Within r2SCAN, Ti2V4Au3C3 in C2/c, no. 15 is found to have a Bader volume averaged over Ti sites of 9.0 Å^3, a Bader volume averaged over V sites of 9.3 Å^3, a Bader volume averaged over Au sites of 21.6 Å^3 and a Bader volume averaged over C sites of 11.4 Å^3.

PaOCl2 in Pbam, no. 55 was studied in r2SCAN, where its Bader volume averaged over Pa sites equals 18.1 Å^3, its Bader volume averaged over O sites equals 12.6 Å^3 and its Bader volume averaged over Cl sites equals 30.7 Å^3.

Within r2SCAN+rVV10, Rb2ScGaI6 in R-3, no. 148 is found to have a Bader volume averaged over Rb sites of 32.4 Å^3, a Bader volume averaged over Sc sites of 11.4 Å^3, a Bader volume averaged over Ga sites of 22.8 Å^3 and a Bader volume averaged over I sites of 52.3 Å^3.

Cu2GaAlS4 in I-42m was studied in r2SCAN, where its Bader volume averaged over Cu sites equals 13.6 Å^3, its Bader volume averaged over Ga sites equals 12.5 Å^3, its Bader volume averaged over Al sites equals 5.4 Å^3 and its Bader volume averaged over S sites equals 25.6 Å^3.

SrPd2In3 in Cmcm, no. 63 was studied in r2SCAN, where its Bader volume averaged over Sr sites equals 21.0 Å^3, its Bader volume averaged over Pd sites equals 22.4 Å^3 and its Bader volume averaged over In sites equals 24.0 Å^3.

Within r2SCAN, Sc3Fe8Zn in R3m, no. 160 is found to have a Bader volume averaged over Sc sites of 10.9 Å^3, a Bader volume averaged over Fe sites of 15.3 Å^3 and a Bader volume averaged over Zn sites of 15.8 Å^3.

Within r2SCAN, Y3ScS6 in Pnnm, no. 58 is found to have a Bader volume averaged over Y sites of 14.3 Å^3, a Bader volume averaged over Sc sites of 9.9 Å^3 and a Bader volume averaged over S sites of 26.2 Å^3.

Pd4Te3Se2 in C2/m, no. 12 was studied in r2SCAN, where its Bader volume averaged over Pd sites equals 18.1 Å^3, its Bader volume averaged over Te sites equals 26.1 Å^3 and its Bader volume averaged over Se sites equals 21.7 Å^3.

Pd2ZrAl in P4/mmm, no. 123 was studied in r2SCAN, where its Bader volume averaged over Pd sites equals 21.5 Å^3, its Bader volume averaged over Zr sites equals 15.0 Å^3 and its Bader volume averaged over Al sites equals 6.4 Å^3.

CaNi6Sn6 in Immm was studied in r2SCAN, where its Bader volume averaged over Ca sites equals 12.6 Å^3, its Bader volume averaged over Ni sites equals 13.6 Å^3 and its Bader volume averaged over Sn sites equals 20.1 Å^3.

Within r2SCAN, Hf6NiSi2 in P-62m, no. 189 is found to have a Bader volume averaged over Hf sites of 16.7 Å^3, a Bader volume averaged over Ni sites of 19.6 Å^3 and a Bader volume averaged over Si sites of 23.6 Å^3.

BaScMgPt2 in I-4m2, no. 119 was studied in r2SCAN, where its Bader volume averaged over Ba sites equals 26.0 Å^3, its Bader volume averaged over Sc sites equals 12.4 Å^3, its Bader volume averaged over Mg sites equals 6.9 Å^3 and its Bader volume averaged over Pt sites equals 36.1 Å^3.

Sr2BiGaSe5 in Cmc2_1, no. 36 was studied in r2SCAN+rVV10, where its Bader volume averaged over Sr sites equals 19.4 Å^3, its Bader volume averaged over Bi sites equals 23.4 Å^3, its Bader volume averaged over Ga sites equals 14.4 Å^3 and its Bader volume averaged over Se sites equals 33.7 Å^3.

Pd9InBi2 in P4/mmm was studied in r2SCAN, where its Bader volume averaged over Pd sites equals 16.6 Å^3, its Bader volume averaged over In sites equals 14.9 Å^3 and its Bader volume averaged over Bi sites equals 18.6 Å^3.

Zr3Mn8Zn in P3m1 was studied in r2SCAN, where its Bader volume averaged over Zr sites equals 15.8 Å^3, its Bader volume averaged over Mn sites equals 15.9 Å^3 and its Bader volume averaged over Zn sites equals 16.9 Å^3.

Within r2SCAN, Hf2Rh5Al in Pbam, no. 55 is found to have a Bader volume averaged over Hf sites of 11.8 Å^3, a Bader volume averaged over Rh sites of 18.2 Å^3 and a Bader volume averaged over Al sites of 6.1 Å^3.

Within r2SCAN, La3Ni2Ga4 in C2/m, no. 12 is found to have a Bader volume averaged over La sites of 23.7 Å^3, a Bader volume averaged over Ni sites of 17.5 Å^3 and a Bader volume averaged over Ga sites of 22.4 Å^3.

Within r2SCAN, Na2HBO2 in Cmcm, no. 63 is found to have a Bader volume averaged over Na sites of 8.9 Å^3, a Bader volume averaged over H sites of 8.8 Å^3, a Bader volume averaged over B sites of 2.0 Å^3 and a Bader volume averaged over O sites of 19.7 Å^3.

BaRhP in P2_13, no. 198 was studied in r2SCAN, where its Bader volume averaged over Ba sites equals 25.4 Å^3, its Bader volume averaged over Rh sites equals 21.9 Å^3 and its Bader volume averaged over P sites equals 21.4 Å^3.

Within r2SCAN, Na6RaO4 in P4_2/nmc, no. 137 is found to have a Bader volume averaged over Na sites of 9.6 Å^3, a Bader volume averaged over Ra sites of 34.0 Å^3 and a Bader volume averaged over O sites of 23.6 Å^3.

Ca6GeO8 in Fm-3m, no. 225 was studied in r2SCAN, where its Bader volume averaged over Ca sites equals 11.8 Å^3, its Bader volume averaged over Ge sites equals 6.7 Å^3 and its Bader volume averaged over O sites equals 16.1 Å^3.

Y2Co2Ga in Cmmm, no. 65 was studied in r2SCAN, where its Bader volume averaged over Y sites equals 16.1 Å^3, its Bader volume averaged over Co sites equals 18.8 Å^3 and its Bader volume averaged over Ga sites equals 27.9 Å^3.

SrGa2Te4 in I4/m was studied in r2SCAN+rVV10, where its Bader volume averaged over Sr sites equals 24.1 Å^3, its Bader volume averaged over Ga sites equals 16.7 Å^3 and its Bader volume averaged over Te sites equals 44.4 Å^3.

BiSF in P63mc was studied in r2SCAN, where its Bader volume averaged over Bi sites equals 20.9 Å^3, its Bader volume averaged over S sites equals 29.7 Å^3 and its Bader volume averaged over F sites equals 14.7 Å^3.

LiAm(CN2)2 in P21/m was studied in r2SCAN, where its Bader volume averaged over Li sites equals 3.1 Å^3, its Bader volume averaged over Am sites equals 17.9 Å^3, its Bader volume averaged over C sites equals 6.3 Å^3 and its Bader volume averaged over N sites equals 15.8 Å^3.

Within r2SCAN, CaBi2O4 in C2/c, no. 15 is found to have a Bader volume averaged over Ca sites of 12.1 Å^3, a Bader volume averaged over Bi sites of 24.1 Å^3 and a Bader volume averaged over O sites of 15.8 Å^3.

Within r2SCAN, NiPt2Zn4 in R-3m is found to have a Bader volume averaged over Ni sites of 11.8 Å^3, a Bader volume averaged over Pt sites of 21.0 Å^3 and a Bader volume averaged over Zn sites of 12.2 Å^3.

Pu3GeC in P6_3/mmc, no. 194 was studied in r2SCAN, where its Bader volume averaged over Pu sites equals 21.5 Å^3, its Bader volume averaged over Ge sites equals 29.6 Å^3 and its Bader volume averaged over C sites equals 12.2 Å^3.

Within r2SCAN+rVV10, C18H11ClN2S in P-1, no. 2 is found to have a Bader volume averaged over C sites of 10.4 Å^3, a Bader volume averaged over H sites of 6.5 Å^3, a Bader volume averaged over N sites of 19.1 Å^3, a Bader volume averaged over S sites of 26.6 Å^3 and a Bader volume averaged over Cl sites of 30.1 Å^3.

C6H10Br2Cl2CuN8 in P2_1/c, no. 14 was studied in r2SCAN+rVV10, where its Bader volume averaged over Cu sites equals 11.3 Å^3, its Bader volume averaged over C sites equals 8.1 Å^3, its Bader volume averaged over N sites equals 12.0 Å^3, its Bader volume averaged over H sites equals 5.4 Å^3, its Bader volume averaged over Br sites equals 33.4 Å^3 and its Bader volume averaged over Cl sites equals 29.0 Å^3.

Within r2SCAN, YCu3Te3 in Pnnm is found to have a Bader volume averaged over Y sites of 15.5 Å^3, a Bader volume averaged over Cu sites of 16.1 Å^3 and a Bader volume averaged over Te sites of 35.0 Å^3.

Within r2SCAN, Zr2Ir3Ga9 in Cmcm, no. 63 is found to have a Bader volume averaged over Zr sites of 15.1 Å^3, a Bader volume averaged over Ir sites of 21.7 Å^3 and a Bader volume averaged over Ga sites of 14.0 Å^3.